Q: What does DFT-r2SCAN give for Hf3 O1 Zn1 [Cmcm]?
A: The E_form is -1.2 eV/atom.

Q: What does DFT-r2SCAN give for C1 Ge8 Ni24 [P4/mmm] (ISPIN = 1)?
A: The E_form is -0.1 eV/atom.

Task: estimate the r²SCAN+U result for Er1 Mn2 O5 [Pbam].
Answer: E_form -2.7 eV/atom

Task: estimate the r²SCAN+rVV10 result for Be3N2 [P63/mmc].
Answer: E_form -1.2 eV/atom
Experiment gives it a formation enthalpy of -136.5 kcal/mol (β, hexagonal, 298 K).

Task: estimate the DFT-r2SCAN result for kotoite-type Mg₃(BO₃)₂.
Answer: E_form -2.9 eV/atom

Q: What does DFT-r2SCAN give for Ba1 N2 V1 [P4/nmm]?
A: The E_form is -1.2 eV/atom.

Q: What does DFT-r2SCAN give for Ge2 Ir1 Ni1 [Pmn2₁]?
A: The E_form is -0.3 eV/atom.

Task: estimate the DFT-r2SCAN result for Bi3 In1 Pd12 [P4/mmm].
Answer: E_form -0.3 eV/atom

Task: estimate the DFT-r2SCAN result for Nb2 Ni5 [Ibam].
Answer: E_form -0.2 eV/atom

Task: estimate the BEEF-vdW result for Ga4 Mg8 Sr1 [I4/mmm].
Answer: E_form -0.2 eV/atom

Task: estimate the DFT-r2SCAN result for PrPt2Zn4 [P42/mnm].
Answer: E_form -0.7 eV/atom

Q: What does DFT-r2SCAN give for HgAl2Te4 [I-4]?
A: The E_form is -0.5 eV/atom.

Task: estimate the DFT-r2SCAN result for Cu2BeSnSe4 [I-4].
Answer: E_form -0.5 eV/atom

Task: estimate the DFT-HSE06 result for Mg2ZnS3 [Cmc21].
Answer: E_form -1.4 eV/atom

Task: estimate the r²SCAN+rVV10 result for Cu2 Ge1 Hg1 S2 Te2 [C2].
Answer: E_form -0.2 eV/atom

Q: What does r²SCAN+rVV10 give for K2HgSnSe4 [I-42m]?
A: The E_form is -0.9 eV/atom.

Task: estimate the r²SCAN+rVV10 result for Rb2 S1 Se2 [Cmc2₁].
Answer: E_form -0.9 eV/atom

Q: What does DFT-r2SCAN give for Sr4ZnSi3 [Pmm2]?
A: The E_form is -0.5 eV/atom.

Q: What does DFT-r2SCAN give for K2 Te3 Zr1 [P2₁/c]?
A: The E_form is -1.2 eV/atom.

Task: estimate the r²SCAN+rVV10 result for Ge1 Ti3 [Cmcm] (ISPIN = 1).
Answer: E_form -0.5 eV/atom

Q: What does DFT-r2SCAN give for O10 Te1 V2 Zn3 [P2₁/c]?
A: The E_form is -2.0 eV/atom.

Task: estimate the r²SCAN+rVV10 result for Nb5 Te2 [I4/mmm].
Answer: E_form -0.3 eV/atom

Task: estimate the DFT-r2SCAN result for Hf3 N2 Si1 [P6₃/mmc].
Answer: E_form -1.4 eV/atom

Q: What does DFT-HSE06 give for Ge1 Na3 O12 Si3 Ta1 [Cc]?
A: The E_form is -2.5 eV/atom.